First-principles data

crystal	space group	system	theory	work function [eV]
(0001) PbHf3N2 surface	#194	-	DFT-r2SCAN	4.54
(401) SrCaN surface	#12	-	r2SCAN+rVV10	2.89
(131) WGa2 surface	#63	-	DFT-r2SCAN	4.46
(10-14) Pd2GaSn3 surface	#166	-	DFT-r2SCAN	4.31
(10-11) Hf5Sn4 surface	#193	-	DFT-r2SCAN	4.05
(02-21) Hf2W3Ru surface	#166	-	DFT-r2SCAN	4.32
(100) ZrSi surface	#198	-	DFT-r2SCAN	4.10
(221) Zr5AgIn2 surface	#65	-	DFT-r2SCAN	4.06
(110) B20 FeGe surface	-	-	DFT-r2SCAN	4.87
(001) Hf16AgC12S8 surface	#10	-	DFT-r2SCAN	6.50
(001) HfSiAs surface	#139	-	DFT-r2SCAN	5.41
Hf4HgCd2TlN2	C2/m	(001) surface	DFT (LDA)	4.65
La3CAs	Pnma	(103) surface	DFT-r2SCAN	2.80
Pt4CuAl	P21/m	(001) surface	DFT-r2SCAN	5.52
(110) TiVN surface	#119	-	DFT-r2SCAN	3.22
(10-11) Th5Bi3 surface	#193	-	r2SCAN+rVV10	3.28
Mg2Cu3Si	P63/mmc	(10-10) surface	DFT-r2SCAN	4.00
Mn3Ga4	C2/m	(201) surface	DFT-r2SCAN	4.27
(101) Fe3Al surface	#123	-	DFT-r2SCAN	4.14
(11-20) Mg2PdAu5Zn2Al2 surface	#164	-	DFT-r2SCAN	4.48
Y5Ni2	C2/c	(201) surface, no spin	DFT-r2SCAN	3.20
(123) Hf6MnOs5 surface	#71	spin-restricted	DFT-r2SCAN	4.55
Y2Hf7N10	C2/m	(001) surface	DFT-r2SCAN	2.57
(103) LaTi3TaN5 surface	#59	-	DFT-r2SCAN	2.82